{"compound": "NaCl-type cerium monotelluride", "method": "DFT-PBEsol", "a-axis length [Å]": 6.233, "theoretical density [g/cm3]": 7.345, "mean nearest-neighbour (NN) spacing [Å]": 3.116, "experiment": "a = 6.35 Å (rock-salt)"}
{"compound": "trigonal ordered Mo0.5W0.5N", "space_group": "P-3m1", "system": "uniaxially strained by -1.2% along [0001]", "method": "PET-OMAD-S (machine-learned potential)", "volume per atom [Å3/atom]": 9.8}